DFT results

PBEsol predicts that MoN2Zr (P-6m2, #187) has a Debye characteristic temperature from elastic data of 610.0 K.
HISS gives ordered ZrIn0.5Ga0.5 (P4/mmm, #123) a Debye characteristic temperature from elastic data of 353.1 K.
PBEsol predicts that ReRh2 (Cmcm, #63) has a Debye characteristic temperature from elastic data of 462.0 K.
PBEsol gives AlGaInN3 (P3m1, #156) a Debye characteristic temperature from elastic data of 547.2 K.
PBEsol predicts that BaCa2FeO5 (Immm, #71) (remark: doubtful) has a Debye characteristic temperature from elastic data of 524.4 K.
PET-MAD-S 1.6 (machine-learned potential) gives CdCl2I4IrRb (C2, #5) a Debye characteristic temperature from elastic data of 108.2 K.
PBEsol gives As2CsRbSr2 (P4mm, #99) a Debye characteristic temperature from elastic data of 134.4 K.
MACE-MPA-0 (machine-learned potential) predicts that CdO8Sn3Zn (Cm, #8) has a Debye characteristic temperature from elastic data of 310.6 K.
r2SCAN predicts that Ca2O3V (C2/m, #12) has a Debye characteristic temperature from elastic data of 687.0 K.
r2SCAN predicts that ordered MgS0.8Te0.2 (I-4m2, #119) has a Debye characteristic temperature from elastic data of 311.9 K.
PBEsol gives CaO6Sc2Ti (R3, #146) a Debye characteristic temperature from elastic data of 634.6 K.
PBEsol gives AsO4Rb2Tl (Imm2, #44) a Debye characteristic temperature from elastic data of 193.5 K.
PBEsol predicts that BaIn2Sb (P4mm) has a Debye characteristic temperature from elastic data of 183.7 K.
PBEsol gives NbP2Y (R-3m, #166) a Debye characteristic temperature from elastic data of 471.4 K.
PBEsol gives BaSrIn2 (P4/mmm) a Debye characteristic temperature from elastic data of 179.1 K.
PBEsol predicts that C2NV3 (Immm, #71) has a Debye characteristic temperature from elastic data of 959.2 K.
HSE12s gives AuPdZn (I4mm, #107) (remark: doubtful: it relaxed to a cell whose proportions differ from the given one's by over 8%) a Debye characteristic temperature from elastic data of 207.2 K.
r2SCAN predicts that AuCsS (Cmcm, #63) has a Debye characteristic temperature from elastic data of 110.0 K.
PBEsol gives CaGaRhSr (R3m, #160) a Debye characteristic temperature from elastic data of 159.3 K.
PBEsol predicts that MgSe3Zn2 (I-4m2, #119) has a Debye characteristic temperature from elastic data of 257.4 K.
PET-OMat-S (machine-learned potential) predicts that CdGe2Mg3Rh4 (Cm, #8) has a Debye characteristic temperature from elastic data of 305.8 K.
HSE06 gives Hf2WPd (P4/mmm) a Debye characteristic temperature from elastic data of 257.0 K.
PET-OMAD-S (machine-learned potential) gives SbSe3Te2 (Pm, #6) a Debye characteristic temperature from elastic data of 155.0 K.
PBEsol gives CoRuY2Zn (Imm2, #44) a Debye characteristic temperature from elastic data of 300.7 K.